First-principles data

When ZrNbN2 (P-6m2, no. 187) is calculated with PBE, the lattice constant a is 3.071 Å and the lattice constant c is 5.568 Å.
We ran PBEsol on the (110) surface of L10 TiGa (P4/mmm) (15.7 Å film) and found that its mean distance to the nearest neighbour is 2.765 Å, its distance between the film's outermost nuclei is 13.91 Å and its shortest distance between two atoms is 2.734 Å.
We ran PBEsol on Y substituting for Zr in D023 ZrAl3 (I4/mmm) (12.5% Y) and found that its density of states within about 0.4 eV of the Fermi level is 0.263 states/eV per atom.
When Ca4SeS3 (Pm-3m) is calculated with r2SCAN, the shear modulus (Hill average) is 41.20 GPa, the Young's modulus (Hill average) is 100.0 GPa, the energy of mixing from CaS and CaSe in the Fm-3m structure is 12.58 meV/atom, the Poisson's ratio (Hill average) is 0.214, the longitudinal speed of sound in a polycrystal is 6.237 km/s and the transverse speed of sound in a polycrystal is 3.764 km/s.
When MgZn3S2Se2 (P3m1, no. 156) is calculated with PBE, the calculated band gap is 1.45 eV.
We ran LDA on ordered Ge0.9Si0.1 (R3m, no. 160) and found that its lattice constant a is 3.960 Å and its lattice constant c is 48.35 Å.
When a BaSi(100) slab (Cmcm, no. 63) (10.1 Å slab) is calculated with PBE, the density of states within about 0.2 eV of the Fermi level is 0.719 states/eV per atom.
We ran PBE+D3(BJ) on ordered In0.5Ga0.5S (R3m, no. 160) and found that its elastic constant C13 is 11.50 GPa, its elastic constant C33 is 36.42 GPa and its elastic constant C44 is 11.59 GPa.
When La4AgHgCu2Sb8 (I-42m, no. 121) is calculated with PBE, the density is 7.728 g/cm³, the mean distance to the nearest neighbour is 3.026 Å, the lattice constant a is 6.293 Å, the lattice constant c is 21.32 Å, the mean distance from Ag to its 12 nearest neighbours is 3.178 Å and the mean distance from Hg to its 12 nearest neighbours is 3.188 Å.
When a Pt2Si(10-10) slab (P-62m, no. 189) (22.5 Å slab) is calculated with LDA (remark: doubtful: it includes the strain energy of another functional's geometry), the surface energy is 2.08 J/m2.
When a CoFe(10-10) slab (R-3m, no. 166) (5.7 Å slab) is calculated with PBEsol (remark: doubtful), the magnetic moment is 2.18 μB/atom.
When the neutral Sn vacancy (V_Sn) (site 3 of 3) in ordered Sn0.5Ge0.5 (P3m1, no. 156) (Ge-rich case, periodic cell with 24 atoms) is calculated with PET-OMat-S (machine-learned potential), the formation energy is 1.16 eV.
We ran PBE on Al3Ag (Pm-3m) (remark: doubtful) and found that its energy of mixing from Ag and Al in the Fm-3m structure is 43.24 meV/atom.
When a vanadium atom occupying a Ti lattice site in cubic SrTiO3 (x_V = 25%) is calculated with mBJ, the net spin moment of the cell is 1 μB and the largest spin moment on one atom is 0.808 μB.
When a PdCu3As2(001) slab (P-4m2, no. 115) (17.7 Å slab) is calculated with MACE-MPA-0 (machine-learned potential), the surface energy is 0.47 J/m2.
When Ti2GaAs3 (P-6m2) is calculated with PBE, the density of states within about 0.4 eV of the Fermi level is 0.603 states/eV per atom.